Computed values

| Formula | Functional | Magnetic moment [μB per atom] |
|---|---|---|
| La-123 (Ba₂LaCu₃O₇) | r²SCAN | 0.00 |